DFT results

| crystal | case | functional | remark | result |
|---|---|---|---|---|
| gas-phase reaction V(NtBu)(OEt)3 → V(NtBu)(OEt)2 + OEt | - | a collision-limit estimate on ωB97M(2)//PBE0-D3(BJ) | not checked against measurements | log10 of an upper bound on the high-pressure rate constant in s⁻¹ (200 °C) -20.6; log10 of an upper bound on the high-pressure rate constant in s⁻¹ (300 °C) -13.2; log10 of an upper bound on the high-pressure rate constant in s⁻¹ (400 °C) -8.0 |
| cubic boron nitride | Ta interstitial defect ($\mathrm{Ta_{i}}$) | DFT (r2SCAN) | the guest may have taken a host atom's site; may be far off, from a poor partition | Bader charge of the Ta atom (defect charge +5) 2.59 e; Bader charge of the Ta atom (defect charge +4) 2.22 e |
| AlF$_3$ adsorbed on the Al-terminated (110) surface of γ-TiAl | - | r²SCAN+rVV10//rev-vdW-DF2 | the same calculation in rev-vdW-DF2 missed its lab check on binding energies; the slab's lower magnetic state isn't used | harmonic free energy of adsorption at 10 Pa (200 °C) -1.22 eV; harmonic free energy of adsorption at 10 Pa (300 °C) -0.96 eV; harmonic free energy of adsorption at 10 Pa (400 °C) -0.72 eV |
| amorphous InGaZnO$_4$ with a low mass density of 5.53 g cm⁻³ | O atom (bonded to 2 Ga and 1 Zn at 1.84 to 2.01 Å), defect-free, melt-quenched sample 5 | LAK on r²SCAN geometries | such values missed their lab check; a learned potential made the glass | quadrupole coupling C_Q of ¹⁷O 4.17 MHz |
| amorphous 1:1:2 indium-gallium-zinc oxide | O atom (bonded to 2 In, 1 Ga and 1 Zn; 3.85 Å from the defect) at interstitial H (charge -1; as H on metal; nearest metals Zn at 1.7 Å, Ga at 1.7 Å, Zn at 2.9 Å, Zn at 3.0 Å and In at 3.3 Å) | DFT (r2SCAN) | such values missed their lab check; a learned potential made the glass; usually not the lowest form at this charge; includes a lasting rearrangement of the glass | quadrupole coupling C_Q of ¹⁷O 2.97 MHz; field-gradient asymmetry η 0.53 |
| copper cluster (n = 4) on a bare monoclinic-phase HfO$_2$($\bar{1}$11) substrate | unreacted adsorbed state | r²SCAN+rVV10 | this method missed its lab check | energy of the heaped or upright form less the flat-lying form 0.30 eV |
| H$_2$ adsorbate on W(110) | - | rev-vdW-DF2 | this method missed its lab check on binding energies | harmonic free energy of adsorption at 10 Pa (200 °C) 0.52 eV; harmonic free energy of adsorption at 10 Pa (300 °C) 0.71 eV; harmonic free energy of adsorption at 10 Pa (400 °C) 0.91 eV |
| amorphous 2:3:1 indium-gallium-zinc oxide | Ga atom (neighbours O at 1.81 and 1.89 Å; H at 1.58 and 1.62 Å; nearest metal Ga at 3.03 Å; 1.58 Å from the defect) at an O vacancy holding two H (charge 0; as two H on metals; the missing O was bonded to 2 In, 1 Ga and 1 Zn; nearest metals In at 1.8 Å, Ga at 2.1 Å, Zn at 2.4 Å, In at 2.4 Å and In at 3.4 Å) | LAK on r²SCAN geometries | such values missed their lab check; a learned potential made the glass | quadrupole coupling C_Q of ⁷¹Ga 16.2 MHz; field-gradient asymmetry η 0.36 |
| N at the Σ13 (431)[-111] symmetric tilt grain boundary in fcc Cu | one solute atom per 0.98 nm² | RPBE | only its sign in r2SCAN was checked against measurements | Rice-Wang change in the work of separation per solute atom (negative if embrittling) (solute at its most stable site on either fracture surface) -0.32 eV |
| diamond cubic silicon | S on a lattice site next to Bi on a lattice site ($\mathrm{S_{Si}}$–$\mathrm{Bi_{Si}}$), charge +1, atom: Bi with 3 Si at 2.63 Å and 1 S at 3.16 Å, part of the defect | r²SCAN ΔSCF | such values missed their lab check, which had only other elements; one k-point can split like atoms by about 0.3 eV; the frozen core may make Bi's shifts too large | core-level Bi 4f binding-energy shift (relative to Bi on Si's site at charge +1) -0.77 eV; initial-state part of the Bi 4f shift (relative to Bi on Si's site at charge +1) -0.77 eV; final-state (screening) part of the Bi 4f shift (relative to Bi on Si's site at charge +1) 0.00 eV |
| Sc-doped polar orthorhombic ZrO$_2$ (Pca2₁) with Sc on 6.25% of cation sites and charge-compensating vacancies on 1.56% of O sites | (001) layer under equibiaxial strain of -1%, one Zr$_{30}$Sc$_2$O$_{63}$ special quasi-random cell, domain-wall-free polarization reversal through the tetragonal phase | DFT (LDA) | not checked against measurements | switching barrier 25.3 meV per formula unit; energy of the reversed state relative to the start, with the dopants left in place 4.1 meV per formula unit; spontaneous polarization (half the charge switched along c) 54.4 μC/cm² |
| ZnF$_2$ (110) surface | reaction Zn* + 2 F* → Zn vacancy + ZnF2(g) at a top Zn atom (originally bonded to 5 F), 1.65 nm² supercell | HSE06-D3(BJ)//r²SCAN+rVV10 | not checked against measurements | desorption energy of the etch product 3.59 eV |